{"compound": "Ca3In6BiSb2", "space_group": "C2/m", "method": "hybrid DFT (HSE06)", "enthalpy of formation [eV per atom]": -0.44}
{"compound": "In3B2As5", "space_group": "I-4m2", "method": "hybrid DFT (HSE06)", "remark": "doubtful: it includes the strain energy of another functional's geometry", "enthalpy of formation [eV per atom]": 0.04}